Sr2Mg2Zn2Si3Ge (C2) / PET-MAD-S 1.6 (machine-learned potential) / E_form -0.41 eV atom⁻¹
BaZnSn (C2/m) / HSE / E_form -0.52 eV atom⁻¹